Ti on Ru's site in RuSi (space group Pm-3m) was studied in PBEsol on r2SCAN geometries, where its magnetic moment of Ti equals 0 μB.